Calculated properties

We ran DFT-HSE06 on a (13-1)-oriented surface of AgBS2 (space group No. 15) (terminated by S over B, from the bulk band edges) and found that its ionization energy is 5.74 eV.
When the (011) surface of LaGaOS2 (space group Pbcm) (ending in GaS over La, from the bulk band edges) is calculated with DFT-r2SCAN, the ionization energy is 5.38 eV.
We ran DFT-HSE06 on a (10-1)-oriented surface of Ca2HfN4Sn (space group No. 10) (terminated by N over CaSn, from the bulk band edges) and found that its ionization energy is 4.25 eV.
We ran DFT-HSE06 on a (2-1-16)-oriented surface of AlB2O6Sc (space group No. 148) (terminated by O over B, O, O, O, ScAl and O, from the bulk band edges) and found that its ionization energy is 8.33 eV.
When a (01-1)-oriented surface of NaEu(C2O4)(SO3)·3H2O (space group No. 2) (terminated by half a layer of H over H, from the bulk band edges) is calculated with r2SCAN+rVV10, the ionization energy is 6.29 eV.
We ran r2SCAN+rVV10 on a (001)-oriented surface of stannite Ag2CdGeSe4 (space group No. 121) (terminated by half a layer of Ag over 2 Se, from the bulk band edges) and found that its ionization energy is 5.11 eV.
We ran DFT-HSE06 on a (102)-oriented surface of chalcopyrite silver gallium selenide (terminated by Se over Ag2Ga2Se2, from the bulk band edges) and found that its ionization energy is 6.04 eV.
When a (001)-oriented surface of Ag2B2SSe3 (space group No. 5) (terminated by Ag over Se, from the bulk band edges) is calculated with DFT-HSE06, the ionization energy is 5.30 eV.
We ran r2SCAN+rVV10 on a (20-1)-oriented surface of ClInS4Sb2 (space group No. 12) (terminated by S over S, 2 Sb (out of Sb2Cl) and 2 S, from the bulk band edges) and found that its ionization energy is 6.18 eV.
When the (001) surface of ZrP2S8 (space group P-4n2) (ending in half a plane of S over P, from the bulk band edges) is calculated with DFT-HSE06, the ionization energy is 6.50 eV.
When a (100)-oriented surface of monoclinic aluminum niobate (terminated by O over Nb, from the bulk band edges) is calculated with DFT-r2SCAN, the ionization energy is 10.41 eV.
We ran DFT-r2SCAN on a (001)-oriented surface of As2O9Zr2 (space group No. 12) (terminated by ZrO3 over OAs, from the bulk band edges) and found that its ionization energy is 6.99 eV.
We ran DFT-HSE06 on a (001)-oriented surface of monoclinic cesium hydrogen sulfate (terminated by H over O, from the bulk band edges) and found that its ionization energy is 7.83 eV.
We ran DFT-r2SCAN on the (112) surface of MgZnS2 (space group P-4m2) (ending in MgZnS2 over MgZnS2, from the bulk band edges) and found that its ionization energy is 6.56 eV.
When a (01-1)-oriented surface of CuLu2O14S2Te2 (space group No. 2) (terminated by O over O, half a layer of S, O, O and Lu, from the bulk band edges) is calculated with DFT-HSE06, the ionization energy is 10.30 eV.
We ran DFT-HSE06 on the (010) surface of Sr3CaO4 (space group Cmmm) (ending in SrCaO2 over Sr2O2, from the bulk band edges) and found that its ionization energy is 4.87 eV.
When a (011)-oriented surface of GaIrS (space group No. 31) (terminated by half a layer of Ga over S and Ir, from the bulk band edges) is calculated with DFT-r2SCAN, the ionization energy is 5.62 eV.
We ran DFT-HSE06 on a (001)-oriented surface of K2Mn3S4 (space group No. 13) (terminated by half a layer of KMn over S, from the bulk band edges) and found that its ionization energy is 4.40 eV.
We ran DFT-r2SCAN on a (010)-oriented surface of β-yttrium disilicate (terminated by Y over 2 O, from the bulk band edges) and found that its ionization energy is 5.52 eV.
When a (011)-oriented surface of K3Zr(SO4)F5·H2O (space group No. 14) (terminated by H over K2F2 (out of K2O2F3), F (out of FH), O, half a layer of Zr2H2, F, K, H (out of FH), O2F (out of K2O2F3), FH and O, from the bulk band edges) is calculated with DFT-r2SCAN, the ionization energy is 6.21 eV.
When a (310)-oriented surface of ordered Sr0.8Ca0.2O (space group No. 87) (terminated by Sr4CaO5 over Sr4CaO5, from the bulk band edges) is calculated with DFT-r2SCAN, the ionization energy is 4.02 eV.
When the (101) surface of CaFe2O4 (space group Pnma) (ending in O (out of FeO) over O, Fe (out of FeO) and Ca, from the bulk band edges) is calculated with r2SCAN+U, the ionization energy is 6.57 eV.
We ran r2SCAN+U on a (10-1)-oriented surface of CrCs2F10H4 (space group No. 14) (terminated by H over F, F and F, from the bulk band edges) and found that its ionization energy is 8.21 eV.
We ran DFT-HSE06 on a (110)-oriented surface of La3MoO7 (space group No. 63) (terminated by half a layer of O over 2 O and La, from the bulk band edges) and found that its ionization energy is 4.61 eV.
We ran r2SCAN+U on a (001)-oriented surface of F2FeO4PSr (space group No. 14) (terminated by O over O (out of SrPO), F, SrP (out of SrPO) and O2F, from the bulk band edges) and found that its ionization energy is 7.58 eV.
When a (103)-oriented surface of Cu2O2S2Sr2Zn (space group No. 139) (terminated by half a layer of ZnO over Sr, from the bulk band edges) is calculated with DFT-r2SCAN, the ionization energy is 3.26 eV.
We ran DFT-HSE06 on a (100)-oriented surface of As4Ba3 (space group No. 43) (terminated by As over As and 3 Ba, from the bulk band edges) and found that its ionization energy is 3.38 eV.
When the (11-20) surface of SrC2O2N2 (space group R3c) (ending in O over O and Sr, from the bulk band edges) is calculated with DFT-HSE06, the ionization energy is 6.16 eV.
When a (001)-oriented surface of AlNbO5Sr (space group No. 15) (terminated by half a layer of SrAlO over O, from the bulk band edges) is calculated with DFT-r2SCAN, the ionization energy is 6.45 eV.
When the (101) surface of CuRhSiS4 (space group Imma) (ending in Si over Cu, from the bulk band edges) is calculated with DFT-HSE06, the ionization energy is 5.64 eV.
When the (110) surface of Cu2Ga2Te3Se (space group C2) (ending in Te over Ga, from the bulk band edges) is calculated with r2SCAN+rVV10, the ionization energy is 4.83 eV.
We ran DFT-HSE06 on a (10-12)-oriented surface of CuLuS2 (space group No. 156) (terminated by S over Cu, from the bulk band edges) and found that its ionization energy is 5.51 eV.